First-principles data

Calculations on NaTaSe<sub>3</sub> in Cmc2<sub>1</sub> with r2SCAN yield a formation energy of -0.93 eV per atom.

Calculations on CsTbS<sub>2</sub> in R-3m with PBE yield a formation energy of -1.85 eV per atom.

With r2SCAN, we obtain for KLuP2S6 in P-1 a formation energy of -1.05 eV per atom.

With r2SCAN, we obtain for LuBi<sub>2</sub>O<sub>4</sub>I in P4/mmm a magnetic moment of 0.00 μB per atom.

With r2SCAN+D4, we obtain for GeNBr in Pca2<sub>1</sub> a volume of 21.2 Å³ per atom.

With r2SCAN, we obtain for YbCuSi in P6<sub>3</sub>/mmc a bulk modulus of 81 GPa.

With r2SCAN, we obtain for CsRhPb<sub>4</sub> in I4/mcm a calculated band gap of 0.00 eV.

Calculations on Cu4NiTiSe4 in C2 with r2SCAN+rVV10 yield a formation energy of -0.40 eV per atom.